First-principles data

one CO2 molecule on free-standing monolayer h-BN with a triangular nine-atom hole (six B and three N) whose 9 rim atoms each carry one H (in the van der Waals well) was studied in r2SCAN+rVV10, where its distance between the closest pair of molecule C and sheet B atoms equals 3.34 Å, its distance between the closest pair of molecule O and sheet N atoms equals 3.16 Å, its longest C-O bond length in the molecule equals 1.174 Å, its maximum atomic displacement in the sheet equals 0.09 Å and its total m_spin equals 0.00 μB.